DFT results

With r²SCAN, we obtain for BaIr2GeP (space group I4mm) a field gradient Vzz (Ir) of 11.9 ×10²¹ V/m² and a field gradient's asymmetry (Ir) of 0.41.